Crystal, System, Method, Remark, Result
H on O's site in a stack of amorphous HfO2 between TiN(001) electrodes, "1.8 Å from the electrode's outer plane at interface 1, at a site bonded to 2 Hf + 1 Ti, 8.6×10¹³ per cm²", HSE06, one site in one model, Bader electrons gained by the electrode from the defect 0.50; atoms-in-molecules (AIM) net charge on the hydrogen atom -0.64 e
"interstitial B in amorphous HfO2 and amorphous SiO2 layers between TiN(001) electrodes, with O in excess by 1.7 per nm²", "1.5 Å from the electrode's outer plane at interface 1 (with the amorphous HfO2), 8.6×10¹³ per cm²", LAK, one site in one model, Bader electrons gained by the electrode from the defect 1.74; atoms-in-molecules (AIM) net charge on the boron atom 2.36 e
Sc on Al's site in a stack of amorphous Al2O3 between Mo(110) electrodes with 6.2 more O per nm², "interface 1, 2.4 Å from the electrode's outer plane, site bound to 5 O, 8.9×10¹³ /cm²", LAK, one site in one model, Bader electrons gained by the electrode from the defect 0.02; atoms-in-molecules (AIM) net charge on the scandium atom 2.05 e
F on O's site in a stack of amorphous HfO2 between Ru(0001) electrodes, "4.0 Å from the electrode's outer plane at interface 1, in the amorphous HfO2, at a site bonded to 3 Hf, 10.5×10¹³ per cm²", LAK, one site in one model; the defect moves or rebonds away from this site, Bader electrons gained by the electrode from the defect 0.51; atoms-in-molecules (AIM) net charge on the fluorine atom -0.80 e